Simulation summary

Calculations on orthorhombic Li₄TiO₄ [Cmcm, orthorhombic] (temperature: 300) with Boltzmann equation in r2SCAN yield an orientationally averaged κ_lat at 300 K from r2SCAN of 10.2 W/mK, a lattice thermal conductivity along the least conductive direction at 300 K (BTE, r2SCAN) of 8.36 W/mK, a lattice thermal conductivity anisotropy ratio κ_max/κ_min at 300 K (BTE, r2SCAN) of 1.46, an average frequency-normalised phonon linewidth at 300 K (Boltzmann transport, r2SCAN) of 2.1 % and a proportion of κ_L due to wave-like phonon tunnelling at 300 K (Boltzmann equation, r2SCAN) of 7 %. Calculations on tetragonal CuPS₃ [P4₂/mnm, tetragonal] with Boltzmann equation in r2SCAN yield an orientationally averaged κ_lat at 300 K from r2SCAN of 3.2 W/mK. With Boltzmann equation in r2SCAN, we obtain for rhombohedral PbZr(BO₃)₂ [R3̄, rhombohedral] (temperature: 300) an orientationally averaged κ_lat at 300 K from r2SCAN of 2.3 W/mK. Calculations on Dy2OS2 [Pnma] (temperature: 300) with Boltzmann equation in r2SCAN yield an orientationally averaged κ_lat at 300 K from r2SCAN of 4.36 W/mK, a lattice thermal conductivity along the least conductive direction at 300 K (BTE, r2SCAN) of 2.30 W/mK, a lattice thermal conductivity anisotropy ratio κ_max/κ_min at 300 K (BTE, r2SCAN) of 3.03, a mean fractional phonon linewidth ⟨Γ/ω⟩ at T = 300 K from r²SCAN of 1.5 % and a proportion of κ_L due to wave-like phonon tunnelling at 300 K (Boltzmann equation, r2SCAN) of 3 %. With Boltzmann equation in r2SCAN, we obtain for rhombohedral PbMg(CO₃)₂ [R3̄, rhombohedral] an orientationally averaged κ_lat at 300 K from r2SCAN of 2.29 W/mK. Calculations on PtO2 [C2/m] (temperature: 300) with Boltzmann equation in r2SCAN yield an orientationally averaged κ_lat at 300 K from r2SCAN of 69.6 W/mK. With Boltzmann equation in r2SCAN, we obtain for CuBe3BS5 [C2221] (temperature: 300) an orientationally averaged κ_lat at 300 K from r2SCAN of 19.3 W/mK, a lattice thermal conductivity along the least conductive direction at 300 K (BTE, r2SCAN) of 16.91 W/mK, a lattice thermal conductivity anisotropy ratio κ_max/κ_min at 300 K (BTE, r2SCAN) of 1.25, an average frequency-normalised phonon linewidth at 300 K (Boltzmann transport, r2SCAN) of 0.7 % and a proportion of κ_L due to wave-like phonon tunnelling at 300 K (Boltzmann equation, r2SCAN) of 2 %. Calculations on cubic ZrPtGe [F4̄3m, cubic] (temperature: 300) with Boltzmann equation in r2SCAN yield an orientationally averaged κ_lat at 300 K from r2SCAN of 14.2 W/mK. Calculations on orthorhombic YbAl₂S₄ [Cccm, orthorhombic] (temperature: 300) with Boltzmann equation in r2SCAN yield an orientationally averaged κ_lat at 300 K from r2SCAN of 2.9 W/mK. With Boltzmann equation in r2SCAN, we obtain for scheelite-type LiBiF₄ (temperature: 300) an orientationally averaged κ_lat at 300 K from r2SCAN of 2.1 W/mK, a lattice thermal conductivity along the least conductive direction at 300 K (BTE, r2SCAN) of 1.98 W/mK, a lattice thermal conductivity anisotropy ratio κ_max/κ_min at 300 K (BTE, r2SCAN) of 1.17, an average frequency-normalised phonon linewidth at 300 K (Boltzmann transport, r2SCAN) of 6.5 % and a proportion of κ_L due to wave-like phonon tunnelling at 300 K (Boltzmann equation, r2SCAN) of 27 %. With Boltzmann equation in r2SCAN, we obtain for trigonal MoPN [P3m1, trigonal] (temperature: 300) an orientationally averaged κ_lat at 300 K from r2SCAN of 91.4 W/mK, a lattice thermal conductivity along the least conductive direction at 300 K (BTE, r2SCAN) of 79.89 W/mK, a lattice thermal conductivity anisotropy ratio κ_max/κ_min at 300 K (BTE, r2SCAN) of 1.43, an average frequency-normalised phonon linewidth at 300 K (Boltzmann transport, r2SCAN) of 0.2 % and a proportion of κ_L due to wave-like phonon tunnelling at 300 K (Boltzmann equation, r2SCAN) of 0.0 %. With Boltzmann equation in r2SCAN, we obtain for orthorhombic Rh₂O₃ [Pbcn, orthorhombic] an orientationally averaged κ_lat at 300 K from r2SCAN of 48.6 W/mK. Calculations on double perovskite Ca₂ScSbO₆ with Boltzmann equation in r2SCAN yield an orientationally averaged κ_lat at 300 K from r2SCAN of 6.93 W/mK. Calculations on Li6O2(O2) [C2/m] (temperature: 300) with Boltzmann equation in r2SCAN yield an orientationally averaged κ_lat at 300 K from r2SCAN of 6.78 W/mK, a lattice thermal conductivity along the least conductive direction at 300 K (BTE, r2SCAN) of 5.53 W/mK, a lattice thermal conductivity anisotropy ratio κ_max/κ_min at 300 K (BTE, r2SCAN) of 1.46, a mean fractional phonon linewidth ⟨Γ/ω⟩ at T = 300 K from r²SCAN of 3.2 % and a proportion of κ_L due to wave-like phonon tunnelling at 300 K (Boltzmann equation, r2SCAN) of 19 %. With Boltzmann equation in r2SCAN, we obtain for cubic PrPtSb [F4̄3m, cubic] (temperature: 300) an orientationally averaged κ_lat at 300 K from r2SCAN of 2.07 W/mK, a lattice thermal conductivity along the least conductive direction at 300 K (BTE, r2SCAN) of 2.07 W/mK, a lattice thermal conductivity anisotropy ratio κ_max/κ_min at 300 K (BTE, r2SCAN) of 1.00, an average frequency-normalised phonon linewidth at 300 K (Boltzmann transport, r2SCAN) of 3.7 % and a proportion of κ_L due to wave-like phonon tunnelling at 300 K (Boltzmann equation, r2SCAN) of 3 %. With Boltzmann equation in r2SCAN, we obtain for orthorhombic Rb₂PtP₂ [Cmcm, orthorhombic] (temperature: 300) an orientationally averaged κ_lat at 300 K from r2SCAN of 0.66 W/mK. With Boltzmann equation in r2SCAN, we obtain for orthorhombic CuZn₃GaS₅ [C222₁, orthorhombic] (temperature: 300) an orientationally averaged κ_lat at 300 K from r2SCAN of 15.5 W/mK, a lattice thermal conductivity along the least conductive direction at 300 K (BTE, r2SCAN) of 14.23 W/mK, a lattice thermal conductivity anisotropy ratio κ_max/κ_min at 300 K (BTE, r2SCAN) of 1.14 and an average frequency-normalised phonon linewidth at 300 K (Boltzmann transport, r2SCAN) of 2.1 %. Calculations on La2AgSBr5 [Cm] (temperature: 300) with Boltzmann equation in r2SCAN yield an orientationally averaged κ_lat at 300 K from r2SCAN of 0.92 W/mK, a lattice thermal conductivity along the least conductive direction at 300 K (BTE, r2SCAN) of 0.35 W/mK, a lattice thermal conductivity anisotropy ratio κ_max/κ_min at 300 K (BTE, r2SCAN) of 3.98, an average frequency-normalised phonon linewidth at 300 K (Boltzmann transport, r2SCAN) of 4.6 % and a proportion of κ_L due to wave-like phonon tunnelling at 300 K (Boltzmann equation, r2SCAN) of 15 %. With Boltzmann equation in r2SCAN, we obtain for LuAlCO [P3m1] an orientationally averaged κ_lat at 300 K from r2SCAN of 20.1 W/mK. With Boltzmann equation in r2SCAN, we obtain for orthorhombic Cu₂MgSiSe₄ [Pmn2₁, orthorhombic] (temperature: 300) an orientationally averaged κ_lat at 300 K from r2SCAN of 3.5 W/mK, a lattice thermal conductivity along the least conductive direction at 300 K (BTE, r2SCAN) of 3.09 W/mK, a lattice thermal conductivity anisotropy ratio κ_max/κ_min at 300 K (BTE, r2SCAN) of 1.21, an average frequency-normalised phonon linewidth at 300 K (Boltzmann transport, r2SCAN) of 2.3 % and a proportion of κ_L due to wave-like phonon tunnelling at 300 K (Boltzmann equation, r2SCAN) of 4 %. Calculations on monoclinic Na₃AgHf₂O₆ [C2/m, monoclinic] (temperature: 300) with Boltzmann equation in r2SCAN yield an orientationally averaged κ_lat at 300 K from r2SCAN of 2.04 W/mK. With Boltzmann equation in r2SCAN, we obtain for scheelite-type NaTcO₄ [I4₁/a, tetragonal] (temperature: 300) an orientationally averaged κ_lat at 300 K from r2SCAN of 0.91 W/mK, a lattice thermal conductivity along the least conductive direction at 300 K (BTE, r2SCAN) of 0.84 W/mK, a lattice thermal conductivity anisotropy ratio κ_max/κ_min at 300 K (BTE, r2SCAN) of 1.13, an average frequency-normalised phonon linewidth at 300 K (Boltzmann transport, r2SCAN) of 6.5 % and a proportion of κ_L due to wave-like phonon tunnelling at 300 K (Boltzmann equation, r2SCAN) of 27 %. Calculations on γ-MgH2 [Pbcn] (temperature: 300) with Boltzmann equation in r2SCAN yield an orientationally averaged κ_lat at 300 K from r2SCAN of 20.6 W/mK, a lattice thermal conductivity along the least conductive direction at 300 K (BTE, r2SCAN) of 18.00 W/mK, a lattice thermal conductivity anisotropy ratio κ_max/κ_min at 300 K (BTE, r2SCAN) of 1.30, an average frequency-normalised phonon linewidth at 300 K (Boltzmann transport, r2SCAN) of 1.0 % and a proportion of κ_L due to wave-like phonon tunnelling at 300 K (Boltzmann equation, r2SCAN) of 1 %. With Boltzmann equation in r2SCAN, we obtain for orthorhombic Cs₂MgSiO₄ [Cmc2₁, orthorhombic] (temperature: 300) an orientationally averaged κ_lat at 300 K from r2SCAN of 1.6 W/mK, a lattice thermal conductivity along the least conductive direction at 300 K (BTE, r2SCAN) of 0.72 W/mK, a lattice thermal conductivity anisotropy ratio κ_max/κ_min at 300 K (BTE, r2SCAN) of 3.38, an average frequency-normalised phonon linewidth at 300 K (Boltzmann transport, r2SCAN) of 3.0 % and a proportion of κ_L due to wave-like phonon tunnelling at 300 K (Boltzmann equation, r2SCAN) of 12 %.